Calculated properties

Within r2SCANh, CaSnSeO6 in P312, no. 149 is found to have a theoretical bandgap energy of 3.88 eV.
YZrSnC in P63mc, no. 186 was studied in DFT (PBEsol), where its volume equals 19.4 Å³ per atom.